Simulation summary

## Cd6Se5Te [R3], neutral Se-site vacancy (site 3 of 3), 24-atom simulation cell, with respect to the elemental phases
DFT-PBEsol results
formation energy: 2.73 eV